Computed values

r2SCAN meta-GGA run on HfZrO4 (space group Pc), C on O's site next to F on O's site, an ordered alloy, in its lowest form at each charge (remark: not checked against measurements) finished: relaxation volume (charge -1, Fermi level at the valence band top) = 7.1 Å³, relaxation volume (charge -1, Fermi level at the conduction band bottom) = 5.0 Å³, slope of the formation energy with tensile biaxial strain in the (001) plane (charge -1, Fermi level at the valence band top) = -96 meV/%, slope of the formation energy with tensile strain under uniaxial stress along [100] (charge -1, Fermi level at the valence band top) = 9 meV/%
r2SCAN meta-GGA run on amorphous InGaZnO_x (In/Ga/Zn molar ratio 10/1/1), O atom (bonded to 4 In at 2.10 to 2.20 Å), defect-free, quenched sample 1 (remark: such values missed their lab check; a learned potential made the glass) finished: quadrupole coupling C_Q of ¹⁷O = 2.52 MHz, field-gradient asymmetry η = 0.71
BEEF-vdW on rev-vdW-DF2 geometries run on clean Cu₂O(111) surface, ordered monolayer of the carboxylic acid C5H10O2 (R-COOH → RCOO* + H*, R = butyl, H* on a surface anion), 4.84 molecules per nm², 3 per cell (remark: not checked against measurements; a non-stoichiometric surface may be more stable; not every molecule is bonded to the surface; protons moved, so the layer isn't quite the equation's product; includes a rearrangement of the surface) finished: reaction energy per molecule (from the uncoated surface and the gas, negative if favourable) = -1.32 eV
harmonic transition-state theory on r²SCAN+rVV10//rev-vdW-DF2 run on the reaction Ni(Me-amd)* → Ni* + Me-amd* on Ni-terminated δ-Ni2Si(100) (axes b < a < c), Me-amd: N,N'-dimethylacetamidinate (remark: the same calculation in rev-vdW-DF2 missed its lab check on barriers) finished: log10 of the forward rate constant in s⁻¹ (200 °C) = 7.9, log10 of the forward rate constant in s⁻¹ (300 °C) = 8.8, log10 of the forward rate constant in s⁻¹ (400 °C) = 9.4, log10 of the backward rate constant in s⁻¹ (300 °C, per site at unit coverages) = 10.3
r2SCAN meta-GGA run on amorphous InGaZnO_x (In/Ga/Zn molar ratio 1/2/1), 99 O atoms, defect-free, quenched sample 3 (remark: not checked against measurements; a learned potential made the glass) finished: mean initial-state O 1s binding-energy shift (of the 3 bonded to 2 In and 2 Zn, relative to the mean of all) = -0.01 eV, mean initial-state O 1s binding-energy shift (of the 3 bonded to 3 In and 1 Zn, relative to the mean of all) = 0.05 eV, mean initial-state O 1s binding-energy shift (of the 18 bonded to 1 In and 2 Ga, relative to the mean of all) = -0.05 eV, mean initial-state O 1s binding-energy shift (of the 7 bonded to 1 In, 2 Ga and 1 Zn, relative to the mean of all) = 0.39 eV, mean initial-state O 1s binding-energy shift (of the 3 bonded to 1 In and 3 Ga, relative to the mean of all) = 0.28 eV, mean initial-state O 1s binding-energy shift (of the 10 bonded to 1 In, 1 Ga and 1 Zn, relative to the mean of all) = -0.28 eV
r²SCAN+rVV10 run on perovskite compound LaGaO₃, stress-free, space group Pnma, pseudocubic axes a ≤ b ≤ c finished: lattice constant a = 3.883 Å, lattice constant b = 3.891 Å, lattice constant c = 3.891 Å, volume per formula unit = 58.80 Å³
r2SCAN meta-GGA run on amorphous In-Zn-O with In:Zn = 2:1, H atom (neighbours In at 1.85 Å (which has 4 O), In at 1.88 Å (4 O); nearest O at 2.57 and 2.59 Å) at an O vacancy holding two H (charge +1; as two H on metals; the missing O was bonded to 3 In and 1 Zn; nearest metals In at 2.2 Å, In at 2.2 Å, In at 2.5 Å, Zn at 2.6 Å and In at 3.3 Å) (remark: a learned potential made the glass; the structure isn't a minimum in HSE06; this form is never the stable one in HSE06) finished: isotropic ¹H hyperfine coupling = 56.1 MHz, principal ¹H hyperfine value (smallest in size) = 53.4 MHz, principal ¹H hyperfine value (middle in size) = 54.4 MHz, principal ¹H hyperfine value (largest in size) = 60.4 MHz
r²SCAN+rVV10 run on clean TiN(100), tetrakis(dimethylamido)hafnium adsorbed on a full inhibitor layer of bis(dimethylamino)dimethylsilane (bound by SiMe2(NMe2)2 → SiC4H12N* + C2H6N*; 1.1 per nm²), less one molecule per cell,, 1.78 nm² cell (remark: not checked against measurements) finished: molecular adsorption energy (negative if bound) = -3.07 eV
r²SCAN-D4//ωB97X-D3(BJ) run on gaseous Me2SO2, name: dimethyl sulfone finished: adiabatic ionization energy = 10.28 eV
r²SCAN+rVV10 run on HfO₂:Zr (antipolar Pbca, 75% of cation sites, adjacent cation planes ⊥ polar-phase b filled sequentially), stress-free, Zr24Hf8O64 cell finished: shortest edge of the pseudocubic cell = 5.023 Å, middle edge of the pseudocubic cell = 5.074 Å, longest edge of the pseudocubic cell = 5.249 Å
ωB97M-V//ωB97X-D3(BJ) run on the gas-phase dissociation InCl2(OPh)⁺ → InCl2⁺ + OPh (remark: not checked against measurements) finished: dissociation energy at 0 K = 2.41 eV
r²SCAN+rVV10 run on HfF₄ (amorphous), ligand transfer F* + Si(CH3)4 → CH3* + SiF(CH3)3, which hands CH3 to a top Hf atom (originally bonded to 6 F), 1.39 nm² cell (remark: one site of one small amorphous model) finished: Bader charge of the reacting F atom at the transition state = -0.79 e, Bader charge of the reacting Hf atom at the transition state = 2.81 e, Bader charge of the reacting Si atom at the transition state = 2.88 e, Bader charge of the reacting C atom at the transition state = -0.60 e
r2SCAN meta-GGA run on vacancy-compensated Ca-doped Pca2₁ Hf₀.₅Zr₀.₅O₂, Ca on 3.12% of cation sites and vacancies on 1.56% of O sites, (111) film at +2% biaxial strain, one quasi-random Zr16Hf15CaO63 cell, uniform polarization reversal with the polar and spacer layers swapping roles (remark: the same calculation in r2SCAN+rVV10 missed its lab check; another path to the same state is lower; real films switch at far lower fields) finished: intrinsic coercive field from the path's steepest slope (forward) = 10.2 MV/cm, intrinsic coercive field from the path's steepest slope (backward) = 9.8 MV/cm
PBEsol + Boltzmann transport with a constant mean free path run on Zr₂Al₄C₅ (space group No. 166), r2SCAN structure (remark: not checked against measurements) finished: transverse orbital magnetoresistance Δρ/ρ (averaged over three axes, with field times mean free path at 100 T nm) = 2.1 %, transverse orbital magnetoresistance Δρ/ρ (averaged over three axes, with field times mean free path at 1000 T nm) = 62 %, longitudinal orbital magnetoresistance Δρ/ρ (averaged over three axes, with field times mean free path at 100 T nm) = 0.72 %, longitudinal orbital magnetoresistance Δρ/ρ (averaged over three axes, with field times mean free path at 1000 T nm) = 15 %
r²SCAN-D4//ωB97X-D3(BJ) run on removal of one fluorine atom from an isolated TaF₂ molecule to leave TaF (remark: not checked against measurements; a ground state's spin is unsure) finished: bond dissociation energy at 0 K = 6.96 eV
rev-vdW-DF2 run on the reaction CCO* → C2* + O* on Ru(0001) (remark: this method missed its lab check) finished: activation barrier from the adsorbed reactant = 1.95 eV
rev-vdW-DF2 on r²SCAN+rVV10 geometries run on amorphous organosilicate dielectric (SiCOH) averaging 0.67 methyl groups per silicon atom (simulated as Si₂₇C₁₈O₄₅H₅₄), reaction Si-O + H2S → Si-SH + H-O of one molecule with one Si-O bond, lowest found in a search over such bonds (remark: barely checked against measurements; the glass is a bond-switching model; probably about 0.2 eV too low, to judge by coupled cluster on molecules) finished: transition-state energy (relative to the free gas and the empty glass) = 1.32 eV
r2SCAN meta-GGA run on amorphous In-Zn-O with In:Zn = 5:1, In atom (bonded to 5 O; 3.65 Å from the defect) at an O vacancy holding one H (charge +1; as H on metal; the missing O was bonded to 4 In; nearest metals In at 2.0 Å, In at 2.2 Å, In at 2.8 Å, In at 3.0 Å and In at 3.6 Å) (remark: not checked against measurements; a learned potential made the glass; without the cell's charged background, about 0.2 eV higher per unit of positive charge; with the core hole its sign may differ) finished: initial-state In 1s binding-energy shift (relative to its element's mean in the defect-free film) = 0.30 eV, initial-state In 1s binding-energy shift (relative to the same atom without the defect) = -0.07 eV
r²SCAN-D4/SMD//B3LYP-D4 run on H₃PO₄-induced Ge–O bond rupture in the germanium model cluster Ge(GeH₃)₃–OH in aqueous media, 3 further explicit waters, etchant at 1 mol/L, associative path (remark: this method missed its lab check; no saddle was found, so a constrained structure stands in for it) finished: Gibbs energy of the first transition state relative to the separated reactants (Ge-O forms, 25 °C) = 54.2 kJ/mol
ωB97M-V/C-PCM//B3LYP-D4 run on aqueous cleavage of the Si-H bond of Si(SiH3)(CH3)(OH)-H (a cluster model of silicon with carbon) by water, 3 further explicit waters, in pure water, associative path (remark: this method missed its lab check) finished: Gibbs energy of the reactant complex relative to the separated reactants (25 °C) = 14.7 kJ/mol, Gibbs energy of the intermediate relative to the separated reactants (adduct, 25 °C) = 116.0 kJ/mol, Gibbs energy of the second transition state relative to the separated reactants (Si-H breaks and 2 H transfers, 25 °C) = 132.6 kJ/mol, Gibbs energy of the product complex relative to the separated reactants (25 °C) = -72.6 kJ/mol
r2SCAN meta-GGA run on InGaZnO₄ quenched into the amorphous state at 270 K ps⁻¹, O atom (of a hydroxyl; neighbours Ga at 1.88 Å (which has 4 O), In at 2.24 Å (6 O), Zn at 2.25 Å (5 O); H at 1.001 Å; 1.0 Å from the defect) at interstitial H (charge +1; as a hydroxyl; nearest metals Ga at 2.3 Å, Ga at 2.7 Å, Zn at 2.7 Å, In at 2.8 Å and Zn at 3.0 Å) (remark: not checked against measurements; a learned potential made the glass; without the cell's charged background, about 0.2 eV higher per unit of positive charge; with the core hole its sign may differ) finished: initial-state O 1s binding-energy shift (relative to its element's mean in the defect-free film) = 1.45 eV, initial-state O 1s binding-energy shift (relative to the same atom without the defect) = 1.72 eV
rev-vdW-DF2//r²SCAN+rVV10 run on non-crystalline HfO₂ with 6.7 surface OH groups per square nanometer, reaction BuSH → SBu* + H* (by S-H scission; BuSH = butanethiol), 1.19 nm² cell (remark: r2SCAN+rVV10 missed its lab check on barriers; one patch of a glass that a learned potential made) finished: activation barrier (from the adsorbed state) = 0.30 eV, transition-state energy (relative to the separated reactants) = -0.65 eV
r²SCAN+rVV10//rev-vdW-DF2 run on [Al(N(CH₃)₂)2Br] adsorbed on a γ-TiAl(110) slab terminated by Al atoms (remark: the same calculation in rev-vdW-DF2 missed its lab check; the slab's lower magnetic state isn't used) finished: adsorption energy (negative if bound) = -3.07 eV, formation energy (against Al(s), HBr(g), CH4(g), NH3(g) and H2(g)) = -0.43 eV
r²SCAN-D4//ωB97X-D3(BJ) run on metathesis reaction TaI₅ + SiH₂Cl₂ → TaClI₄ + SiH₂ClI in the gas phase (remark: not checked against measurements) finished: activation enthalpy at 298 K (from separated reactants, singlet path) = 72.0 kJ/mol